Simulation summary

1. Mg₂SnCdO₄ (Pmm2): r²SCAN+rVV10 median optical transition energy 4.591 eV